We ran GGA-PBEsol on the (100) facet of SrPtGa₃ (I4mm) (10.9 Å film) and found that its work function Φ is 3.86 eV.
When the (101) facet of LaNi₄Si₂ (I4/mcm) (5.1 Å film) is calculated with r²SCAN, the work function Φ is 3.39 eV.
We ran GGA-PBEsol on the (010) facet of NbVC (C2/m) (7.5 Å film) and found that its work function Φ is 3.54 eV.
We ran rMS-RPBEl on a (100) film of LaIrAl₃ (about 9 Å thick, with In for the outermost Al) and found that its work function Φ is 3.76 eV.
When the (100) facet of CoNiCu (P4/nmm) (3.7 Å film) is calculated with rev-vdW-DF2, the work function Φ is 4.68 eV.
When the (10-10) facet of CaTaN₂ (R-3m) (9.1 Å film) is calculated with r²SCAN, the work function Φ is 3.74 eV.
When a sheet of 1T-titanium disulphide (1 layer) is calculated with rev-vdW-DF2, the work function Φ is 5.91 eV.
When the (11-20) facet of CoAu₃Al₆ (P3m1) (4.2 Å film) is calculated with LDA, the work function Φ is 4.76 eV.